{"compound": "BiFeSc2O6", "space_group": "R3", "method": "r²SCAN+U", "single-crystal elastic constant C15 [GPa]": 12.7}
{"compound": "Na2GeS3", "space_group": "P21/c", "method": "r2SCAN meta-GGA", "single-crystal elastic constant C46 [GPa]": -1.8}
{"compound": "La2Mg4CoCu", "space_group": "Amm2", "method": "r2SCAN meta-GGA", "single-crystal elastic constant C44 [GPa]": 24.4, "single-crystal elastic constant C55 [GPa]": 30.9, "single-crystal elastic constant C66 [GPa]": 43.6}
{"compound": "potassium metaarsenate (KAsO3)", "space_group": "P-1", "method": "r2SCAN meta-GGA", "single-crystal elastic constant C24 [GPa]": 0.1, "single-crystal elastic constant C25 [GPa]": 1.5, "single-crystal elastic constant C26 [GPa]": -1.9, "single-crystal elastic constant C34 [GPa]": -1.4, "single-crystal elastic constant C35 [GPa]": 2.0, "single-crystal elastic constant C36 [GPa]": 0.6}
{"compound": "Ba3GeN", "space_group": "C2/m", "method": "r²SCAN+rVV10", "single-crystal elastic constant C46 [GPa]": 2.4}
{"compound": "Cu2Mn3Sn(PO4)6", "space_group": "P1", "method": "r²SCAN+U", "single-crystal elastic constant C24 [GPa]": 6.8, "single-crystal elastic constant C25 [GPa]": -1.0, "single-crystal elastic constant C26 [GPa]": 28.9, "single-crystal elastic constant C34 [GPa]": 6.3, "single-crystal elastic constant C35 [GPa]": -12.2, "single-crystal elastic constant C36 [GPa]": 15.1}
{"compound": "C22H16N2O", "space_group": "P1", "method": "r²SCAN+rVV10", "single-crystal elastic constant C24 [GPa]": -2.0, "single-crystal elastic constant C25 [GPa]": 1.7, "single-crystal elastic constant C26 [GPa]": -3.8, "single-crystal elastic constant C34 [GPa]": 3.5, "single-crystal elastic constant C35 [GPa]": 0.9, "single-crystal elastic constant C36 [GPa]": 4.3}
{"compound": "Ca2YPt7P3", "space_group": "I-4m2", "method": "r2SCAN meta-GGA", "single-crystal elastic constant C11 [GPa]": 220, "single-crystal elastic constant C12 [GPa]": 120, "single-crystal elastic constant C13 [GPa]": 120, "single-crystal elastic constant C33 [GPa]": 238, "single-crystal elastic constant C44 [GPa]": 56.5, "single-crystal elastic constant C66 [GPa]": 48.3}
{"compound": "Ca2Ag3In2", "space_group": "C2/m", "method": "r2SCAN meta-GGA", "single-crystal elastic constant C44 [GPa]": 29.8, "single-crystal elastic constant C55 [GPa]": 16.6, "single-crystal elastic constant C66 [GPa]": 19.8, "single-crystal elastic constant C15 [GPa]": -1.3, "single-crystal elastic constant C25 [GPa]": 0.9, "single-crystal elastic constant C35 [GPa]": 3.3}
{"compound": "CuSO3", "space_group": "C2/m", "method": "r²SCAN+rVV10", "single-crystal elastic constant C11 [GPa]": 32.8, "single-crystal elastic constant C12 [GPa]": 42.9, "single-crystal elastic constant C13 [GPa]": 17.1, "single-crystal elastic constant C22 [GPa]": 128, "single-crystal elastic constant C23 [GPa]": 20.0, "single-crystal elastic constant C33 [GPa]": 34.1}
{"compound": "FeNi4", "space_group": "Immm", "method": "r2SCAN meta-GGA", "single-crystal elastic constant C44 [GPa]": 138, "single-crystal elastic constant C55 [GPa]": 58.3, "single-crystal elastic constant C66 [GPa]": 128}
{"compound": "Cu6GaGe", "space_group": "Pmm2", "method": "r2SCAN meta-GGA", "single-crystal elastic constant C11 [GPa]": 246, "single-crystal elastic constant C12 [GPa]": 103, "single-crystal elastic constant C13 [GPa]": 105, "single-crystal elastic constant C22 [GPa]": 212, "single-crystal elastic constant C23 [GPa]": 118, "single-crystal elastic constant C33 [GPa]": 211}
{"compound": "La3IrIn5", "space_group": "P-62m", "method": "r2SCAN meta-GGA", "single-crystal elastic constant C11 [GPa]": 105, "single-crystal elastic constant C12 [GPa]": 41.0, "single-crystal elastic constant C13 [GPa]": 45.1, "single-crystal elastic constant C33 [GPa]": 110, "single-crystal elastic constant C44 [GPa]": 50.3}
{"compound": "La4N2Se2S", "space_group": "C2/m", "method": "r2SCAN meta-GGA", "single-crystal elastic constant C11 [GPa]": 101, "single-crystal elastic constant C12 [GPa]": 34.8, "single-crystal elastic constant C13 [GPa]": 22.0, "single-crystal elastic constant C22 [GPa]": 119, "single-crystal elastic constant C23 [GPa]": 37.3, "single-crystal elastic constant C33 [GPa]": 112}
{"compound": "SrHo2S4", "space_group": "Pnma", "method": "r2SCAN meta-GGA", "single-crystal elastic constant C11 [GPa]": 95.3, "single-crystal elastic constant C12 [GPa]": 36.8, "single-crystal elastic constant C13 [GPa]": 39.9, "single-crystal elastic constant C22 [GPa]": 136, "single-crystal elastic constant C23 [GPa]": 46.4, "single-crystal elastic constant C33 [GPa]": 127}
{"compound": "Sr2NiZn", "space_group": "R3m", "method": "r²SCAN+rVV10", "single-crystal elastic constant C11 [GPa]": 56.5, "single-crystal elastic constant C12 [GPa]": 26.0, "single-crystal elastic constant C13 [GPa]": 12.0, "single-crystal elastic constant C33 [GPa]": 35.3, "single-crystal elastic constant C44 [GPa]": 6.1, "single-crystal elastic constant C14 [GPa]": 2.4}